Simulation summary

Within r2SCAN+rVV10 on rescaled r2SCAN geometries, Ar trapped at a vacancy of Ir in IrAl (space group Pm-3m) (remark: not checked against measurements; the real crystal is probably full of vacancies, unlike this ideal one; the small cell strains the interstitial, raising its energy) is found to have a log₁₀ c_v for 50% Ar trapping at 100 °C (c_v in vacancies per host atom) of -95.3, a log₁₀ c_v for 50% Ar trapping at 400 °C (c_v in vacancies per host atom) of -52.8 and a log₁₀ c_v for 50% Ar trapping at 800 °C (c_v in vacancies per host atom) of -33.0.